First-principles data

Q: What does HSE06 on r2SCAN+rVV10 geometries give for tetragonal (P42/nmc) Hf0.5Zr0.5O2 with Sc on 9.38% of the cation sites and V on 9.38% of the cation sites (stress-free, one quasi-random Hf13Zr13Sc3V3O64 cell) (remark: the same calculation in r2SCAN+rVV10 missed its lab check)?
A: The E − E_Pca2_1 is -23.3 meV per formula unit.